Formula & Space group & Theory & Surface energy [J/m²] \\
\hline
(102)-oriented WTaB$_2$ surface & Pmc2$_1$ & r2SCAN & 2.68 \\
(10$\bar{1}$4)-oriented AgY$_4$Ge$_2$Si$_3$ surface & R$\bar{3}$m & r2SCAN & 1.09 \\